Formula, System, Theory, Shortest nonbonded distance from adsorbate C to surface Si [Å], Largest change in C-O bond length on adsorption [Å]
CO adsorbed on α-cristobalite SiO2(101) with 4.9 Si-H per nm², "molecular adsorption, coverage 0.61 nm⁻²", r2SCAN+rVV10, 3.63, 0.000